Calculations on the band of the C-N stretch of N bonded to C and Mo (mixed with the rock of CH3 bonded to C; skeletal bend at C bonded to three C and N; the 2nd highest in wavenumber of 3 such; one mode per cell) at the reacting site after the step Si-H* + Mo(NtBu)2(NMe2)2 → Si-Mo(NtBu)2(NMe2)* + HNMe2 on Si(100)-(2×1), with one H on each dimer atom (1.2 nm² cell) with r2SCAN+rVV10 (remark: the product may have lower forms) yield a mean length of the stretching bonds of 1.447 Å, a Cartesian force constant between the bond's two atoms (along the bond) of 14.9 eV/Å² and a share of the named motion in the band of 39 %.
Calculations on the band of the O-H stretch of hydrogen-bonded OH bonded to Al and Si (one mode per cell) at the reacting site after the step O-SiMe3* + AlMe3 → O-AlMe2* + SiMe4 (earlier: SiMe3(NMe2) binds at O-H and loses NMe2 as HNMe2) on α-cristobalite SiO2(101) with a single-silanol density of 4.9 nm⁻² (1.6 nm² cell) with GGA-PBEsol (remark: the product may have lower forms) yield a mean length of the stretching bonds of 0.999 Å.
With GGA-PBEsol, we obtain for the band of the Si-N stretch of NH2 bonded to Si (2 modes per cell) at the reacting site before the step N-H* + SiMe3Cl → N-SiMe2Cl* + CH4 on (0001) face of beta-Si3N4 carrying 6.0 NH2 sites and 6.0 NH sites per nm² (1.5 nm² cell) a mean length of the stretching bonds of 1.732 Å.
With r2SCAN+rVV10, we obtain for the band of the Mo-Cl stretch of Cl bonded to Ir and Mo (one mode per cell) at the reacting site after the step MoO2Cl2 → MoOCl2* + O* on Ir(111) (clean) (1.0 nm² cell) (remark: the product may have lower forms) a mean length of the stretching bonds of 2.333 Å, a Cartesian force constant between the bond's two atoms (along the bond) of 9.7 eV/Å² and a share of the named motion in the band of 71 %.